First-principles data

At the r²SCAN level, Hf2Rh in I4/mcm shows a mass density of 13.17 g cm⁻³, a mean NN distance of 2.762 Å, a lattice parameter a of 6.401 Å, a unit cell dimension c of 5.663 Å and an average of the 15 shortest interatomic distances from the Hf site of 3.216 Å.

At the AM05 level, NaCuNb2O6 in R3 shows a cell volume per atom of 11.4 Å^3/atom.